According to GGA-PBEsol, the neutral point defect v_{Nb} (next to 4 As and 2 P) in TaNb3AsP3 in Pmm2, orthorhombic (32-atom cell, from the pure elements) has a ΔE_f of 3.93 eV.